First-principles data

Compound	Symmetry	Theory	Mean distance between the calcium site and the 6 closest atoms [Å]
Ca6SSe3Te2	C2/m, no. 12	DFT-HSE06	3.032